First-principles data

* RuCp2 adsorbed on Ru(0001) precovered with 3.8 NH per nm², cell cross-section 1.59 nm^2: r2SCAN+rVV10//rev-vdW-DF2 (remark: the same calculation in rev-vdW-DF2 missed its lab check on clean surfaces; it binds differently on the clean surface) weakening of adsorption relative to the clean surface (positive if weaker) 0.57 eV
* ZnInGaO₄ in R3m, vacant O lattice site, ordered configuration, O site (3 Ga, 1 Zn neighbors), charge state q = 0, n_def = 1 × 10²⁰ cm⁻³, direction-averaged: r2SCAN + T-matrix and Boltzmann transport (remark: this method missed its lab check; the real, disordered material conducts heat much less well; probably a little high, from the phonon mesh; a lower structure may have been missed; this charge state may not be the stable one) suppression of the phonon thermal conductivity at 300 K 14 %, excess thermal resistivity at 300 K 6.8 m K/kW
* layered hexagonal (held flat) Al0.83Sc0.17N with Y on 2.08% of the cation sites, stress-free, one quasi-random Al39Sc8YN48 cell: r2SCAN+rVV10 (remark: not checked against measurements) unit-cell dimension a 3.376 Å, c lattice parameter 4.233 Å
* unsupported 6-cation-layer ZrO₂ (101) slab cleaved from the tetragonal P42/nmc phase, Miller indices based on a 3.6 × 3.6 × 5.2 Å unit cell, unpassivated, 2 Y_Zr + 1 V_O per 45 Å² cell, Y in the surface cation layer: r2SCAN+rVV10 (remark: not checked against measurements) solution energy E_sol with respect to C-type Y₂O₃ and monoclinic ZrO₂ -0.649 eV per Y, change in vacuum-level offset upon doping (face nearer the dopants minus far face) -0.49 eV